r2SCAN+rVV10 predicts that an isolated slab with 3 metal-atom layers built from bulk P42/nmc Hf$_{0.5}$Zr$_{0.5}$O$_{2}$ in the (100) orientation (clean slab, Hf and Zr on alternating planes, indexed to a 3.6 × 3.6 × 5.2 Å bulk cell) (remark: this method missed its lab check; the film left that phase as it relaxed, and what it became depends on the search) has an interlayer relaxation between cation layers 1 and 2 relative to the bulk (numbered from the surface with the higher vacuum level) of -9.9 % and an interlayer relaxation between cation layers 2 and 3 relative to the bulk (numbered from the surface with the higher vacuum level) of -5.1 %. r2SCAN+rVV10 gives an unsupported (010) nanosheet of 10 cation layers taken from the θ polymorph of Al$_{2}$O$_{3}$ (C2/m) (11.8 x 2.9 x 5.6 Å reference cell for hkl, uncovered surfaces) (remark: this method missed its lab check) a cation interlayer relaxation Δd_1,2 vs. bulk (counted from the surface inward, top and bottom averaged) of 13.9 %, a cation interlayer relaxation Δd_2,3 vs. bulk (counted from the surface inward, top and bottom averaged) of -3.4 %, a cation interlayer relaxation Δd_3,4 vs. bulk (counted from the surface inward, top and bottom averaged) of 1.8 %, a cation interlayer relaxation Δd_4,5 vs. bulk (counted from the surface inward, top and bottom averaged) of -0.9 % and a cation interlayer relaxation Δd_5,6 vs. bulk (counted from the surface inward, top and bottom averaged) of 0.6 %.